Calculated properties

1. C3A in R$\bar{3}$, #148: r2SCAN formation energy per atom -3.23 eV per atom [expt.: Ca3Al2O6 (Pa-3): formation enthalpy = -3561 kJ/mol (298 K)]
2. Sn$_{7}$WO$_{16}$ in R$\bar{3}$, #148: r2SCANh formation energy per atom -1.75 eV per atom